First-principles data

ZrSSe (P3m1), As-on-Se substitution (site 4 of 4), 25% As / r2SCAN+D3(BJ) / a 3.692 Å / unit cell dimension c 24.14 Å / avg. dopant–NN distance (3 neighbors) 2.747 Å / per-atom volume change ΔV/V0 -1.541 %